The reaction Hf* + 4 F* + 3 Hhfac(g) → Hf vacancy + HfF(hfac)3(g) + 3 HF(g) at a top Hf atom (originally bonded to already come out onto the surface, 6.3 Å from its site, and has 6 F) on F-covered monoclinic HfO<sub>2</sub>(-111), 18.3 F atoms/nm² (1.31 nm² cell of a rebuilt version of the surface) was studied in r²SCAN+rVV10 (remark: this method missed its lab check on which materials etch; the surface has many rebuilt forms, and lower ones may exist; the surface is metastable, as it has a lower form), where its overall reaction energy per atom removed equals 2.25 eV.

Within ωB97M-V//r²SCAN+rVV10, the reaction Al* + 3 F* + Ga(NMe2)3(g) → AlF2(NMe2)(g) + GaF(NMe2)2(g) at the added Al atom (originally bonded to 5 F) on alpha-AlF<sub>3</sub> (01-12) slab with one surplus AlF<sub>3</sub> formula unit on the surface (lateral cell area of 1.92 nm²) (remark: r2SCAN+rVV10 missed its lab check on which materials etch) is found to have an overall reaction energy per atom removed of 3.48 eV.

Within ωB97M-V//r²SCAN+rVV10, the reaction Zr* + 4 F* + 2 Ga(NMe2)3(g) → Zr vacancy + ZrF2(NMe2)2(g) + 2 GaF(NMe2)2(g) at a top Zr atom (originally bonded to 6 F) on β-ZrF4(100) (1.54 nm² cell) (remark: r2SCAN+rVV10 missed its lab check on which materials etch) is found to have an overall reaction energy per atom removed of 4.44 eV.

Within rev-vdW-DF2//r²SCAN+rVV10, the etch reaction GaF3(s) + HI(g) → GaF2I(g) + HF(g) of GaF<sub>3</sub>(s) [R-3c] (remark: only r2SCAN+rVV10 has a lab check's verdict) is found to have an overall reaction energy per atom removed of 1.58 eV.

The reaction Al* + 3 F* + 2 C2H6(g) → Al vacancy + AlF(C2H5)2(g) + 2 HF(g) at a top Al atom (originally bonded to 2 O and 2 F) on amorphous Al<sub>2</sub>O<sub>3</sub> (7.2 F nm⁻²) (lateral cell area of 1.11 nm²) was studied in RPBE//r²SCAN+rVV10 (remark: r2SCAN+rVV10 missed its lab check on which materials etch; one patch of a glass that a learned potential made; the surface is metastable, as it has a lower form), where its overall reaction energy per atom removed equals 5.55 eV.

The reaction Ni* + 2 Cl* + 2 PMe3(g) → NiCl2(PMe3)2(g) at the added Ni atom (originally bonded to 4 Cl) on (10-14) NiCl<sub>2</sub> with one additional NiCl<sub>2</sub> unit (lateral cell area of 1.44 nm²) was studied in HSE06-D3(BJ)//r²SCAN+rVV10 (remark: not checked against measurements; another spin state is close in energy), where its overall reaction energy per atom removed equals -1.55 eV.

The etch reaction 1/2 In2O3(s) + 3 HCl(g) + 2 NH3(g) → InCl3(NH3)2(g) + 1.5 H2O(g) of In<sub>2</sub>O<sub>3</sub>(s) [Ia-3] was studied in ωB97M-V//r²SCAN+rVV10 (remark: only r2SCAN+rVV10 has a lab check's verdict), where its overall reaction energy per atom removed equals -2.41 eV.

The reaction Zn* + 2 F* + HNMe2(g) → Zn vacancy + ZnF(NMe2)(g) + HF(g) at a top Zn atom (originally bonded to 4 F and 1 O) on fluorinated (10-10)-oriented wurtzite ZnO, fluorine areal density 11.9×10¹⁴ cm⁻² (lateral cell area of 1.34 nm²) was studied in RPBE//r²SCAN+rVV10 (remark: r2SCAN+rVV10 missed its lab check on which materials etch; the surface is metastable, as it has a lower form), where its overall reaction energy per atom removed equals 2.02 eV.

The reaction Hf* + 4 F* + Hacac(g) → HfF3(acac)(g) + HF(g) at the added Hf atom (originally bonded to 6 F) on (100) HfF<sub>4</sub> with one additional HfF<sub>4</sub> unit (lateral cell area of 1.52 nm²) was studied in r²SCAN+rVV10 (remark: this method missed its lab check on which materials etch), where its overall reaction energy per atom removed equals 1.82 eV.

The reaction Zr* + 4 F* + Hhfac(g) → ZrF3(hfac)(g) + HF(g) at the added Zr atom (originally bonded to 6 F) on β-ZrF<sub>4</sub>(100) bearing one additional ZrF<sub>4</sub> unit (lateral cell area of 1.54 nm²) was studied in HSE06-D3(BJ)//r²SCAN+rVV10 (remark: r2SCAN+rVV10 missed its lab check on which materials etch), where its overall reaction energy per atom removed equals 1.56 eV.

Within r²SCAN+rVV10, the reaction La* + 3 Cl* + 2 pyridine(g) → La vacancy + LaCl3(py)2(g) (py = pyridine) at a top La atom (originally bonded to 8 Cl) on LaCl<sub>3</sub> (10-10) (lateral cell area of 1.96 nm²) (remark: not checked against measurements) is found to have an overall reaction energy per atom removed of 2.47 eV.

The reaction Ga* + 3 F* + 2 Hdmae(g) → Ga vacancy + GaF(dmae)2(g) + 2 HF(g) (dmae = 2-dimethylaminoethoxide) at a top Ga atom (originally bonded to 3 F and 2 O) on fluorinated beta-Ga<sub>2</sub>O<sub>3</sub>(010), 11.6 F/nm² (lateral cell area of 1.37 nm²) was studied in RPBE//r²SCAN+rVV10 (remark: r2SCAN+rVV10 missed its lab check on which materials etch; the surface is metastable, as it has a lower form), where its overall reaction energy per atom removed equals 1.78 eV.

The etch reaction LaF3(s) + 2 CO(g) → LaF3(CO)2(g) of LaF<sub>3</sub>(s) [P-3c1] was studied in HSE06-D3(BJ)//r²SCAN+rVV10 (remark: only r2SCAN+rVV10 has a lab check's verdict), where its overall reaction energy per atom removed equals 3.79 eV.

Within r²SCAN+rVV10, the etch reaction ScF3(s) + 2 CO(g) → ScF3(CO)2(g) of ScF<sub>3</sub>(s) [Pm-3m] is found to have an overall reaction energy per atom removed of 2.63 eV.

The reaction Fe* + 2 Cl* + CO(g) → Fe vacancy + FeCl2(CO)(g) at a top Fe atom (originally bonded to 5 Cl) on FeCl<sub>2</sub> (10-14) (lateral cell area of 1.50 nm²) was studied in RPBE//r²SCAN+rVV10 (remark: not checked against measurements; includes a rearrangement of the surface; its electronic state is in doubt; the vacancy's form may be peculiar to r2SCAN+rVV10), where its overall reaction energy per atom removed equals -0.53 eV.

Within r²SCAN+rVV10, the reaction Hf* + 4 F* + 3 Al(CH3)3(g) → Hf vacancy + HfF(CH3)3(g) + 3 AlF(CH3)2(g) at a top Hf atom (originally bonded to 6 F) on amorphous HfOF2 (1.39 nm² cell) (remark: this method missed its lab check on which materials etch; one site of one small amorphous model) is found to have an overall reaction energy per atom removed of 3.68 eV.